Simulation summary

a-InGaZnO4 at a low density of 4.75 g/cm³, In atom (bonded to 4 O at 2.00 to 2.12 Å), defect-free, quenched sample 6 / r2SCAN with semicore states (remark: such values missed their lab check, which had only other elements; a learned potential made the glass) / quadrupole coupling C_Q of ¹¹⁵In: -269 MHz